DFT results

compound  symmetry  case  method  remark  formation energy E$_f$ [eV]
rhombohedral Sc$_4$Pt$_2$AgCu  R$\bar{3}$m  neutral Cu$_{Ag}$ defect, 32-site supercell, all Δμ = 0 relative to the elemental phases  optPBE-vdW  doubtful: it includes the strain energy of another functional's geometry  -0.17